| Compound | Space group | System | Theory | Remark | Formation energy [eV/atom] |
|---|---|---|---|---|---|
| glaserite-type K3NaSe2O8 | P-3m1 | - | PBEsol | - | -1.5 |
| CaAlGa3O7 | P1 | - | MACE-MPA-0+D3(BJ) (machine-learned potential) | - | -2.5 |
| Fe2CoNi | P4/mmm | - | WC | doubtful: it includes the strain energy of another functional's geometry | 0.0 |
| ordered CrBr2.5Cl0.5 | - | 2D sheet | SevenNet-l3i5 (machine-learned potential) | - | -1.0 |
| InGaS2 | R3m | sheet, 1 layer | PBE+D3(BJ) | - | -0.6 |
| Al1 Ge1 In1 O6 Sn1 | R3 | - | LDA | doubtful: it includes the strain energy of another functional's geometry | -2.1 |
| zirconium titanium chromium nitride (Zr2Ti2CrN5) | Immm | - | SevenNet-0 (machine-learned potential) | - | -1.4 |
| O10 Pd1 Pt1 Se4 | P-1 | - | rVV10 | - | -0.7 |